{"compound": "gaseous Te(NH2)(NEt2)", "system": "name: amido(diethylamido)tellurium", "method": "G0W0@ωB97X-D3(BJ)//ωB97X-D3(BJ)", "binding energy of occupied level 1 counted down from the HOMO, degenerate levels counted once [eV]": 7.9}
{"compound": "vanadium trialuminide", "space_group": "I4/mmm, tetragonal", "system": "D022 structure, [110] tensile loading, all other stress components relaxed to zero", "method": "r2SCAN meta-GGA", "interatomic distance of the most elongated V-Al neighbor pair at 12.5% strain in tension [Å]": 2.977, "interatomic distance of the most elongated V-Al neighbor pair at 15% strain in tension [Å]": 3.043, "interatomic distance of the most elongated V-Al neighbor pair at 17.5% strain in tension [Å]": 3.109, "interatomic distance of the most elongated V-Al neighbor pair at 20% strain in tension [Å]": 3.175, "interatomic distance of the most elongated V-Al neighbor pair at 22.5% strain in tension [Å]": 3.241}
{"compound": "amorphous oxide of In and Ga in the atomic ratio 1:2", "system": "O atom (neighbours Ga at 1.91 Å (which has 4 O), Ga at 1.92 Å (4 O), In at 2.26 Å (5 O); 1.64 Å from the defect) at an O vacancy (charge +2; the missing O was bonded to 3 Ga; nearest metals Ga at 1.9 Å, Ga at 2.1 Å, Ga at 2.4 Å, Ga at 3.1 Å and In at 3.3 Å)", "method": "HSE06 on r2SCAN geometries", "remark": "such values missed their lab check; a learned potential made the glass; the sign means little, as η is near 1", "¹⁷O quadrupolar coupling constant C_Q [MHz]": 4.96, "quadrupole asymmetry parameter η": 0.89}
{"compound": "Cl diffusion along the Σ11 (113)[1-10] symmetric tilt grain boundary in bcc Mo", "method": "RPBE", "remark": "the same calculation in r2SCAN missed its lab check", "Em of the Cl interstitial/interstitialcy along [1-10] [eV]": 0.87, "Em of the Cl interstitial/interstitialcy along [33-2] [eV]": 3.36}
{"compound": "SiO2/GaN(1-100)", "system": "Ga atom (bonded to 1 O at 1.84 Å, 2 N at 2.00 to 2.03 Å and 1 Ga at 2.61 Å; 1.8 Å from the defect's centre; 0.8 Å into the GaN from the interface) at an N vacancy (charge -1; 0.6 Å into the GaN from the interface) in a stack", "method": "r2SCAN ΔSCF on HSE06 geometries", "remark": "atoms' shifts narrowly missed their lab check; one small model of the interface", "Ga 2p core-level shift relative to the same atom in the defect-free structure [eV]": -1.14}
{"compound": "α-cristobalite SiO2(101) with 4.9 single silanols per nm²", "system": "band of the antisymmetric Ga-O stretch of OH bonded to Ga (one mode per cell) at the reacting site before the step Ga-O-H* + HfCl4 → Ga-O-HfCl3* + HCl (earlier: GaMe3 binds at O-H and loses Me as CH4, then H2O replaces the grafted group's Me with OH, releasing CH4 (twice)), 1.6 nm² cell", "method": "r2SCAN+rVV10", "remark": "such values missed their lab check in r2SCAN+rVV10; less sure, as it couples to atoms that were held", "harmonic normal-mode frequency [cm-1]": 676}
{"compound": "atomic F adsorbed on Si-terminated tetragonal WSi2(112) precovered with 9.6 F per nm²", "system": "A = 1.24 nm²", "method": "rev-vdW-DF2", "remark": "the surface itself rearranges; may include a further rebuilding of the surface", "minimum bond length from adsorbed-species fluorine to surface silicon [Å]": 1.61}
{"compound": "Ti_Cu at the θ-CuAl2(001)/TiN(001) CSL interface with Al termination of the θ-CuAl2", "system": "1 solute per 0.72 nm², 1:4 surface unit cell match, twist angle 0°, TiN strain 0.3% and 0.3%", "method": "DFT (PBEsol)", "remark": "the same calculation in r2SCAN missed its lab check; an idealized interface, with no sites tried inside the TiN; may depend strongly on the coverage", "solute-induced change in the work of separation per solute atom in the Rice-Wang model, solute on the TiN side after fracture (negative = embrittling) [eV]": 2.82}
{"compound": "Si2N2O", "space_group": "Cmc21", "system": "Cr on Si's site, charge 0, spin 1, about C1 symmetry, nucleus: Cr with 1 O at 1.73 Å and 3 N at 1.82 to 1.84 Å, part of the defect and with the most spin", "method": "PBEsol on HSE06 geometries", "remark": "not checked against measurements", "CQ(⁵³Cr) [MHz]": -4.12}
{"compound": "trimolybdenum silicide", "space_group": "Pm-3n, cubic", "system": "vacancy-mediated migration of Co, substituting for Mo, as a complex with a vacant Mo site", "method": "PBEsol on r2SCAN geometries", "remark": "not checked against measurements", "impurity–vacancy binding energy (positive if attractive) [eV]": 0.25}
{"compound": "amorphous In-Ga-Zn-O (In:Ga:Zn = 2:3:1)", "system": "O atom (bonded to 2 Ga and 2 Zn; to 1 In, 2 Ga and 1 Zn without the defect; 3.68 Å from the defect) at an O vacancy holding one H (charge -1; as H on metal; the missing O was bonded to 2 In, 1 Ga and 1 Zn; nearest metals In at 1.7 Å, Zn at 2.2 Å, Ga at 2.3 Å, In at 3.1 Å and Ga at 3.4 Å)", "method": "LAK on r2SCAN geometries", "remark": "such values missed their lab check; a learned potential made the glass; it may ionize in a larger cell; metals trap two of the electrons, and in HSE06 such forms are almost never as stable as charge +1; the sign means little, as η is near 1", "¹⁷O quadrupolar coupling constant C_Q [MHz]": -2.69}
{"compound": "HfZrO4", "space_group": "Cmmm", "system": "Re on Hf's site", "method": "HSE06 hybrid DFT", "remark": "a charge may not be stable; the carriers may be the host's own", "lowest stable defect charge state [e]": -3}
{"compound": "cubic yttrium(III) oxide", "space_group": "Ia-3, cubic", "system": "F_O–F_O, charge -1, spin 1/2, about C1 symmetry, nucleus: F with 4 Y at 2.33 to 2.42 Å, 1 F at 2.49 Å and 4 O at 2.58 to 2.65 Å, part of the defect, 4.5 Å from the atom with the most spin", "method": "PBEsol on HSE06 geometries", "remark": "in a test radical the isotropic part was over 25% off the all-electron value", "¹⁹F isotropic hyperfine interaction A_iso [MHz]": -0.10, "anisotropic ¹⁹F hyperfine constant b (A∥ = a + 2b) [MHz]": 0.34}
{"compound": "step CH3CH2OH* → CH3CHOH* + H* on DMPD-precovered Ru(0001) (1.3 DMPD/nm²)", "system": "1.59 nm² cell, dmpd: 2,4-dimethylpentadienyl", "method": "r2SCAN+rVV10//rev-vdW-DF2", "remark": "the same calculation in rev-vdW-DF2 missed its lab check on clean surfaces' barriers; the clean surface's cell may differ in width", "ETS(covered) − ETS(clean), both relative to the gas phase [eV]": 0.21}
{"compound": "β-Si3N4(0001) with 6.0 NH2 and 6.0 NH per nm²", "system": "reaction N-H* + SiMe2(OMe)2 → N-SiMe2(OMe)* + MeOH (first ligand exchange), 1.50 nm² cell", "method": "HSE06-D3(BJ)//r2SCAN+rVV10", "remark": "r2SCAN+rVV10 missed its lab check on barriers; a higher saddle may lie on the way", "intrinsic activation energy (adsorbed state to transition state) [eV]": 1.18, "transition state energy ETS referenced to the non-interacting reactants [eV]": 0.57, "transition-state energy relative to the adsorbed products [eV]": 1.03, "maximum rise in energy from any state to a later one on the full reaction and desorption profile [eV]": 1.18}
{"compound": "indium(III) phosphide", "system": "Au_i defect, defects of charge +1, ignoring scattering from mobile carriers", "method": "PBEsol (partly with r2SCAN force constants) + T-matrix and Boltzmann transport", "remark": "the same calculation in r2SCAN missed its lab check on dopants that give free carriers; the defect's scattering is probably a little low; rough, as an atom is too loosely held to be harmonic", "lattice heat conductivity for 1 × 10¹⁷ defects per cubic centimetre at 300 K [W/m-K]": 50.4, "lattice thermal conductivity (LTC) with 1 × 10^18 defects/cm^3 at T = 300 K [W/m-K]": 45.4, "lattice heat conductivity for 1 × 10¹⁹ defects per cubic centimeter at 300 K [W/m-K]": 29.2, "κ_latt(300 K) at a defect concentration of 1×10²⁰ cm⁻³ [W/m-K]": 12.9}